Computed values

| Formula | Symmetry | System | Functional | Remark | Result |
|---|---|---|---|---|---|
| SrCaRuCuO6 | R3 | - | PBEsol+SOC | - | largest spin moment on one atom 1.054 μB; largest orbital moment on one atom, in size 0.054 μB |
| Be3HgS4 | P-43m | - | DFT-HSE06 | - | Poisson's ratio (Hill average) 0.287; longitudinal speed of sound in a polycrystal 5.741 km/s; transverse speed of sound in a polycrystal 3.137 km/s; elastic Debye temperature 405.9 K |
| Rh3Ni | Fmmm | - | DFT (LDA) | - | net moment 0.0 μB/atom |
| ordered Cd0.6Zn0.4S(100) surface | Imm2 | 4.0 Å film | DFT-HSE06 | - | mean distance to the nearest neighbour 2.323 Å; distance between the film's outermost nuclei 2.768 Å; shortest distance between two atoms 2.254 Å |
| CdI2-type CaI2 | P-3m1 | sheet, 4 layers | HSE06+D3 | - | cleavage energy 0.1 J/m2 |
| ordered Hg0.5Zn0.5Se(010) surface | Cm | 8.3 Å film | SG4 | - | electron affinity 4.3 eV |
| Zr4N3 | P-1 | Hf at the Zr position (Hf(Zr)) (5-fold site), 1 in 16 | r2SCAN+SOC | doubtful: it includes the strain energy of another functional's geometry | substitution energy 0.1 eV |
| Pd4Ag3 | Immm | - | DFT-HSE06 | - | volume 16 Å³/atom |
| α-TeVO4(001) surface | - | 18.1 Å film | DFT-HSE06 | - | largest spin moment on one atom 0.818 μB |
| TiSnSSe3 | P3m1 | - | HSE06+D3(BJ) | - | calculated widest gap near the Fermi level 0.499 eV; calculated gap between filled and empty levels 0.499 eV |
| W2Mo2Ir3Pt | Pmm2 | neutral Ir vacancy (V(Ir)) (site 3 of 3), 32-atom cell, from the pure elements | SCAN+rVV10 | doubtful: it includes the strain energy of another functional's geometry | defect formation energy 4.1 eV |
| Fe2Pd8Sb(100) surface | C2/m | 6.7 Å film | DFT-r2SCAN | - | work function 4.4 eV |